Calculated properties

Formula; System; Functional; Remark; 200 °C forward rate constant, log10(k/s⁻¹); 300 °C forward rate constant, log10(k/s⁻¹); 400 °C forward rate constant, log10(k/s⁻¹); log10(k_rev/s⁻¹) at 300 °C, per site at unit coverages
loss of one H atom from adsorbed N(CH3)2 to the Ru(0001) surface, leaving CH3NCH2* and H*; -; harmonic transition-state theory on optB88-vdW//rev-vdW-DF2; the same calculation in rev-vdW-DF2 missed its lab check on barriers; 8.9; 9.6; 10.1; 6.3
N2* → 2 N* on NH-precovered Mo(110) (7.1 NH/nm²); 1.12 nm² cell; harmonic transition-state theory on RPBE//rev-vdW-DF2; "the layer has a lower arrangement that the search missed; the layer rearranges into a higher form than its reference, and a lower one may exist; the search may have missed a lower arrangement of the layer"; 5.7; 7.0; 7.9; -9.7